Formula	Space group	Functional	Result
Cu2CdGeSe2Te2	Fmm2	HSE06	K0 53 GPa
VH4O2I2	C2/m	MS-B86bl	E_f -0.83 eV/atom